crystal; symmetry; system; method; remark; result
Co4NiSi5; P4/m, tetragonal; Pt incorporated on the Ni sublattice, site fraction 1/4; DFT (r2SCAN); doubtful: the cells may differ in a second way, such as a distortion that only some of them made, so their differences needn't come from the stated change; "mean density of states in a window of roughly ±0.4 eV centred on EF 0.388 states/eV per atom; spin polarization around the Fermi energy -27.06 %; total magnetization of the cell 9.992 μ_B; largest atomic spin magnetic moment 1.054 μ_B"
YSc4AlN6; P2/m, monoclinic; neutral Al antisite on the Sc site (site 2 of 2), 24-atom supercell, referenced to the pure elements; DFT-PBEsol; -; formation energy 2.28 eV
Sc3CrS6; R-3; -; DFT-PBEsol; -; "shear modulus (VRH average) 45.18 GPa; E_VRH 111.2 GPa; C11 125.0 GPa; C12 36.07 GPa"
ordered Sc0.2In0.4Al0.2Ga0.2N; Cm, monoclinic; -; DFT (r2SCAN); -; K0 162 GPa